First-principles data

Crystal, Symmetry, Theory, Magnetic moment per atom [μ_B/atom]
trigonal TiMn2Sr3O9, No. 164, r2SCAN+U, 0.00
Pb2PaMoO6, C2/m, r2SCAN+U, 0.00
cubic Cr5ZnSe8, No. 216, r²SCAN, 1.14
monoclinic CuAgF3, No. 15, r²SCAN, 0.00
orthorhombic CrSnO4B, No. 62, r2SCAN+U, 0.00
orthorhombic AlLaBa, No. 63, r²SCAN, 0.00
hexagonal Mn12Ca2As7, No. 174, r²SCAN, 0.00
rhombohedral La7BCl12, No. 148, r2SCAN+rVV10, 0.10